Computed values

formula & space group & theory & result \\
\hline
Lu$_{2}$Zn$_{17}$ & R$\bar{3}$m, rhombohedral & r²SCAN & imaginary part of the interband dielectric function at 0.5 eV 103; imaginary part of the interband dielectric function at 0.75 eV 74; imaginary part of the interband dielectric function at 1 eV 44; imaginary part of the interband dielectric function at 1.25 eV 30; imaginary part of the interband dielectric function at 1.5 eV 30; imaginary part of the interband dielectric function at 2 eV 28 \\
Al$_{5}$Sb$_{3}$Te$_{3}$ & Pmm2, orthorhombic & r²SCAN+rVV10 & DOS effective mass m$_{d}$* of the conduction band 0.77 m_e; N$_{C}$ (300 K) 1.7e+19 cm^-3; energy separation between the two lowest conduction bands 0.00 eV; m$_{h}$ 0.78 m_e; m$_{dh}$* 1.7 m_e; valence-band effective DOS at 300 K 5.7e+19 cm^-3 \\